[PBEsol on HSE06 geometries] gallium(III) arsenide (GaAs), C_i, q = +1, S = 1/2, approximately C_2v symmetry: combined contribution of all arsenic atoms to the net spin magnetisation = 0.23 electrons, combined contribution of all carbon atoms to the net spin magnetisation = 0.57 electrons, combined contribution of all gallium atoms to the net spin magnetisation = 0.20 electrons